With rev-vdW-DF2, we obtain for Ge$_{5}$S$_{3}$Se$_{6}$Te (P3m1) a density of states within about 0.4 eV of the Fermi level of 0.354 states/eV per atom.